* Cl6 La1 Rb3 (R3̄, No. 148): HISS (remark: without LO-TO splitting) highest phonon wavenumber at q = 0 (without LO–TO splitting) 251 cm-1
* B2 Br2 O3 Sn1 (P31m, No. 157): r²SCAN+rVV10 density ρ 4.419 g cm⁻³, ⟨dNN⟩ 1.951 Å, lattice parameter a 4.850 Å, lattice constant c 6.421 Å, d_avg (Br site to first-shell neighbours) 2.800 Å